Calculated properties

## RbMgRhCl6 in P312, (11-20) surface, 9.4 Å film
TM results
remark: doubtful: it includes the strain energy of another functional's geometry
surface energy: 0.4 J/m2